Within r2SCAN, InPd2Ba2 [Fdd2, No. 43] is found to have a ρλ along the worst axis of 39.7 ×10⁻¹⁶ Ω m².